- cubic PtIn6Si2O9 (#225): hybrid DFT (HSE06) calculated E_g 2.70 eV
- hexagonal Ba3MoN3 (#176): hybrid DFT (HSE06) calculated E_g 0.00 eV
- Cs2ZrTe3O12 (R-3m): hybrid DFT (HSE06) calculated E_g 3.51 eV
- CaAl2C2 (P-3m1): hybrid DFT (HSE06) calculated E_g 1.59 eV